First-principles data

VASP (rev-vdW-DF2) run on SiO2 ferrierite (290 K, 2 bar), N2 containing 10% CF4, depressurized to 0.02 bar finished: working capacity (WC) = 0.242 mmol/g